## cubic potassium hexafluorogermanate(111) surface, 14.2 Å thin film
DFT (LDA) results
ionization potential: 8.2 eV